CrReS6 (P4/m) was studied in PBEsol, where its lattice parameter a equals 5.819 Å, its cell length c equals 4.468 Å, its density ρ equals 4.725 g/cc, its average nearest-neighbor distance ⟨d_NN⟩ equals 2.162 Å, its shortest bond length from Re to its first coordination sphere equals 2.234 Å and its longest Re–neighbour distance in the first coordination sphere equals 2.335 Å.

Cd6ZnS7 (I-4m2) (-1% biaxial strain in the (110) plane) was studied in LDA, where its lattice parameter a equals 4.033 Å, its cell length c equals 39.76 Å, its density ρ equals 4.954 g/cc, its average nearest-neighbor distance ⟨d_NN⟩ equals 2.456 Å, its shortest bond length from Cd to its first coordination sphere equals 2.489 Å and its longest Cd–neighbour distance in the first coordination sphere equals 2.492 Å.

Within PBE, CoPt3Ge4 (Pm, No. 6) ((010) plane strained biaxially by +1.6%) is found to have a lattice parameter a of 5.698 Å, a b-axis lattice constant of 3.609 Å, a cell length c of 6.257 Å, a density ρ of 12.06 g/cc, an average nearest-neighbor distance ⟨d_NN⟩ of 2.461 Å and a shortest bond length from Pt to its first coordination sphere of 2.431 Å.

Within PBE, a sheet of CaCdCl4 (+1.5% uniaxial strain in its plane, at right angles to a shortest lattice vector) is found to have a lattice parameter a of 3.993 Å, a b-axis lattice constant of 7.010 Å, an average nearest-neighbor distance ⟨d_NN⟩ of 2.697 Å, a geometric thickness (center to center of the outermost atoms) of 2.864 Å, a shortest bond length from Cl to its first coordination sphere of 2.685 Å and a longest Cl–neighbour distance in the first coordination sphere of 2.791 Å.

Within PBE, Ba2ZrTiO6 (P4/mmm, No. 123) (uniaxially strained by -0.8% along [001]) is found to have a lattice parameter a of 5.834 Å, a cell length c of 4.121 Å, a density ρ of 6.035 g/cc, an average nearest-neighbor distance ⟨d_NN⟩ of 2.201 Å, a shortest bond length from Ba to its first coordination sphere of 2.916 Å and a longest Ba–neighbour distance in the first coordination sphere of 2.917 Å.

Within PBEsol, Sb2O5 (Cmmm) is found to have a lattice parameter a of 3.936 Å, a b-axis lattice constant of 12.88 Å, a cell length c of 3.818 Å, a density ρ of 5.551 g/cc and an average nearest-neighbor distance ⟨d_NN⟩ of 1.945 Å. When Sb2O5 (C2/c) is measured, the density is 6.7 g/cm³.

In5AlN6 (Cm, No. 8) (P = 10 GPa) was studied in PBEsol, where its lattice parameter a equals 12.49 Å, its b-axis lattice constant equals 3.383 Å, its cell length c equals 8.056 Å, its density ρ equals 6.915 g/cc, its average nearest-neighbor distance ⟨d_NN⟩ equals 2.024 Å and its shortest bond length from N to its first coordination sphere equals 1.862 Å.

elemental bismuth (Bi) (P4/nmm, No. 129) was studied in PBEsol, where its lattice parameter a equals 4.544 Å, its cell length c equals 3.229 Å, its density ρ equals 10.41 g/cc and its average nearest-neighbor distance ⟨d_NN⟩ equals 3.226 Å. When Bi (R-3m) is measured, the density is 9747 kg/m³.

Within PBEsol, Ba2La2MnO6 (I4/mmm, No. 139) (uniaxially strained by -0.5% along [110]) is found to have a lattice parameter a of 3.772 Å, a cell length c of 25.37 Å, a density ρ of 6.472 g/cc, an average nearest-neighbor distance ⟨d_NN⟩ of 2.263 Å, a shortest bond length from Mn to its first coordination sphere of 1.886 Å and a longest Mn–neighbour distance in the first coordination sphere of 1.886 Å.

PbHfO2S (P4/mmm, No. 123) (P = 10 GPa) was studied in PBE, where its lattice parameter a equals 4.062 Å, its cell length c equals 5.003 Å, its density ρ equals 9.046 g/cc, its average nearest-neighbor distance ⟨d_NN⟩ equals 2.293 Å, its shortest bond length from S to its first coordination sphere equals 2.501 Å and its longest S–neighbour distance in the first coordination sphere equals 2.872 Å.

Within LDA, ordered GaP0.5As0.5 (Pm, No. 6) (56% unlike-species pairs, Pm ordering) is found to have a lattice parameter a of 6.738 Å, a b-axis lattice constant of 3.891 Å, a cell length c of 9.524 Å, a density ρ of 4.894 g/cc, an average nearest-neighbor distance ⟨d_NN⟩ of 2.360 Å and a lattice parameter β (conventional cell) of 90.02 °.

ordered AlAs0.25Sb0.75 (Cm, No. 8) ((010) plane strained biaxially by -0.75%) was studied in PBEsol, where its lattice parameter a equals 14.06 Å, its b-axis lattice constant equals 4.302 Å, its cell length c equals 7.346 Å, its density ρ equals 4.160 g/cc, its average nearest-neighbor distance ⟨d_NN⟩ equals 2.559 Å and its shortest bond length from Al to its first coordination sphere equals 2.463 Å.

LiCrSnO4 (Imma, No. 74) was studied in PBE+U, where its lattice parameter a equals 6.046 Å, its b-axis lattice constant equals 6.296 Å and its cell length c equals 8.659 Å.

Co8Si3Ge (Pm) (spins ferromagnetic) was studied in PBEsol, where its lattice parameter a equals 4.845 Å, its b-axis lattice constant equals 3.692 Å, its cell length c equals 7.017 Å, its density ρ equals 8.314 g/cc, its average nearest-neighbor distance ⟨d_NN⟩ equals 2.294 Å and its lattice parameter β (conventional cell) equals 90.13 °.

Within PBEsol, wurtzite indium(III) nitride ((0001) plane strained biaxially by -1.5%) is found to have a lattice parameter a of 3.478 Å, a cell length c of 5.771 Å, a density ρ of 7.077 g/cc, an average nearest-neighbor distance ⟨d_NN⟩ of 2.138 Å, a shortest bond length from In to its first coordination sphere of 2.138 Å and a longest In–neighbour distance in the first coordination sphere of 2.152 Å. Experiment gives unstrained InN (hexagonal, P63mc) a = 3.54, c = 5.704 Å. Experiment gives unstrained InN (wurtzite, P63mc) a density of 6.88 g/cm³ (300 K).

ordered Ge0.5Si2.5N4 (I-4, No. 82) ((001) plane strained biaxially by +3%) was studied in PBEsol, where its lattice parameter a equals 6.697 Å, its cell length c equals 6.336 Å, its density ρ equals 3.800 g/cc, its average nearest-neighbor distance ⟨d_NN⟩ equals 1.766 Å, its shortest bond length from Ge to its first coordination sphere equals 1.850 Å and its longest Ge–neighbour distance in the first coordination sphere equals 1.850 Å.

Rb3NbSe4 (I-42m, No. 121) was studied in PBE, where its lattice parameter a equals 7.371 Å, its cell length c equals 13.74 Å, its density ρ equals 2.958 g/cc and its average nearest-neighbor distance ⟨d_NN⟩ equals 2.793 Å.

Within PBEsol, MgZn5O6 (P3m1) (+2% biaxial strain in the (0001) plane) is found to have a lattice parameter a of 3.312 Å, a cell length c of 15.25 Å, a density ρ of 5.127 g/cc, an average nearest-neighbor distance ⟨d_NN⟩ of 1.988 Å, a shortest bond length from O to its first coordination sphere of 1.980 Å and a longest O–neighbour distance in the first coordination sphere of 1.998 Å.

A 2D form of ZrSnS2Se2 was studied in PBE, where its lattice parameter a equals 3.749 Å, its b-axis lattice constant equals 6.653 Å, its average nearest-neighbor distance ⟨d_NN⟩ equals 2.632 Å, its geometric thickness (center to center of the outermost atoms) equals 3.232 Å, its shortest bond length from Zr to its first coordination sphere equals 2.572 Å and its longest Zr–neighbour distance in the first coordination sphere equals 2.776 Å.

MgAl2HfO6 (Imm2, No. 44) was studied in PBE, where its lattice parameter a equals 5.187 Å, its b-axis lattice constant equals 7.559 Å, its cell length c equals 4.974 Å, its density ρ equals 6.007 g/cc and its average nearest-neighbor distance ⟨d_NN⟩ equals 1.918 Å.

Pb2Si3CGe4 (R3m, No. 160) (P = 4.5 GPa) was studied in PBEsol, where its lattice parameter a equals 3.834 Å, its cell length c equals 49.44 Å, its density ρ equals 6.340 g/cc, its average nearest-neighbor distance ⟨d_NN⟩ equals 2.288 Å, its shortest bond length from Ge to its first coordination sphere equals 2.329 Å and its longest Ge–neighbour distance in the first coordination sphere equals 2.593 Å.

Within r2SCAN, Ti2NbGe6 (C222, No. 21) ((010) plane strained biaxially by -3%) is found to have a lattice parameter a of 4.794 Å, a b-axis lattice constant of 8.664 Å, a cell length c of 6.567 Å, a density ρ of 7.602 g/cc, an average nearest-neighbor distance ⟨d_NN⟩ of 2.601 Å and a shortest bond length from Ge to its first coordination sphere of 2.596 Å.

Within PBE+D3(BJ), BiSbSeTe2 (C2/m, No. 12) is found to have a lattice parameter a of 19.84 Å, a b-axis lattice constant of 4.243 Å, a cell length c of 7.361 Å, a density ρ of 7.181 g/cc, an average nearest-neighbor distance ⟨d_NN⟩ of 3.003 Å and a lattice parameter β (conventional cell) of 97.05 °.

A sheet of FeSe was studied in PBE (remark: doubtful), where its lattice parameter a equals 3.678 Å, its average nearest-neighbor distance ⟨d_NN⟩ equals 2.304 Å, its geometric thickness (center to center of the outermost atoms) equals 2.774 Å, its shortest bond length from Fe to its first coordination sphere equals 2.304 Å and its longest Fe–neighbour distance in the first coordination sphere equals 2.601 Å.

BaMnFeO4 (Cmc21, No. 36) was studied in PBE+U, where its lattice parameter a equals 8.611 Å, its b-axis lattice constant equals 18.99 Å and its cell length c equals 5.540 Å.

Hf2SeSF4 (P4/mmm, No. 123) was studied in PBE, where its lattice parameter a equals 4.152 Å, its cell length c equals 19.88 Å, its density ρ equals 5.272 g/cc, its average nearest-neighbor distance ⟨d_NN⟩ equals 2.178 Å, its shortest bond length from S to its first coordination sphere equals 2.418 Å and its longest S–neighbour distance in the first coordination sphere equals 2.424 Å.

ordered Hf0.5Zr0.5 (P-6m2, No. 187) was studied in PBEsol, where its lattice parameter a equals 3.171 Å, its cell length c equals 5.069 Å, its density ρ equals 10.15 g/cc, its average nearest-neighbor distance ⟨d_NN⟩ equals 3.127 Å, its shortest bond length from Hf to its first coordination sphere equals 3.127 Å and its longest Hf–neighbour distance in the first coordination sphere equals 3.171 Å.

HfZr3O8 (Pm) (-1.2% biaxial strain in the (001) plane) was studied in PBEsol, where its lattice parameter a equals 5.313 Å, its b-axis lattice constant equals 3.370 Å, its cell length c equals 7.718 Å, its density ρ equals 6.971 g/cc, its average nearest-neighbor distance ⟨d_NN⟩ equals 2.087 Å and its shortest bond length from Zr to its first coordination sphere equals 2.052 Å.

Within PBEsol, In2CrO6 (P-31m, No. 162) (uniaxially strained by +1.5% along [0001]) is found to have a lattice parameter a of 5.185 Å, a cell length c of 4.342 Å, a density ρ of 6.202 g/cc, an average nearest-neighbor distance ⟨d_NN⟩ of 1.913 Å, a shortest bond length from O to its first coordination sphere of 1.841 Å and a longest O–neighbour distance in the first coordination sphere of 1.841 Å.

GaAlO3 (Cm, No. 8) (P = 10 GPa) was studied in PBE, where its lattice parameter a equals 11.92 Å, its b-axis lattice constant equals 2.964 Å, its cell length c equals 5.697 Å, its density ρ equals 4.916 g/cc, its average nearest-neighbor distance ⟨d_NN⟩ equals 1.818 Å and its shortest bond length from Ga to its first coordination sphere equals 1.818 Å.

Within PBE+U, Na2CuFeF6 (P21/c) is found to have a lattice parameter a of 5.515 Å, a b-axis lattice constant of 5.852 Å, a cell length c of 9.429 Å and a lattice parameter β (conventional cell) of 124.3 °.

HfGe2SiO8 (P3, No. 143) ((0001) plane strained biaxially by +1.2%) was studied in PBE, where its lattice parameter a equals 5.467 Å, its cell length c equals 9.424 Å, its density ρ equals 3.266 g/cc, its average nearest-neighbor distance ⟨d_NN⟩ equals 1.716 Å, its shortest bond length from Ge to its first coordination sphere equals 1.735 Å and its longest Ge–neighbour distance in the first coordination sphere equals 1.772 Å.